First-principles data

1. Pb2SnSe4 [Cm]: MACE-MPA-0 (machine-learned potential) (remark: doubtful: it includes the strain energy of another functional's geometry) formation energy from the elements -0.40 eV per atom
2. TiNiSi-type PtTiGe: PET-MAD-S 1.6 (machine-learned potential) GH 68.00 GPa, VRH Young's modulus 180.0 GPa, Poisson's ratio (Hill) 0.324, longitudinal wave speed cL in a polycrystal 4.833 km/s, transverse elastic wave velocity in the polycrystal 2.467 km/s, Debye temperature ΘD from the average sound velocity 329.1 K
3. YCu2As2 [P-3m1], (11-20) surface, 8.1 Å film: DFT-r2SCAN average nearest-neighbor distance 2.471 Å, separation of the film's two opposite outermost atomic planes 6.302 Å, smallest interatomic separation 2.338 Å
4. In2MgGeN4 [I-42m], Al dopant on a Mg site (Al_Mg), site fraction 1/5: PET-OMat-S (machine-learned potential) ΔE_sub -0.51 eV
5. cesium hexachlororuthenate(IV) [Fm-3m], (110) face, slab thickness = 7.2 Å: r²SCAN+D3(BJ) (remark: doubtful: it includes the strain energy of another functional's geometry) surface energy 0.17 J/m²
6. Al2Pd5La [I4/mmm], neutral Al vacancy defect (v_Al), 32-atom simulation cell, with respect to the elemental phases: DFT-HSE06 (remark: doubtful: it includes the strain energy of another functional's geometry) E_form 2.61 eV
7. Mo2W3S6Se4 [Cm]: HISS theoretical min. direct gap 2.244 eV, harmonic average of the effective mass of holes over crystal directions 0.678 m0
8. Ti2Pd3 [Cmcm], (100) surface, 21.1 Å film: DFT-r2SCAN electron work function 4.77 eV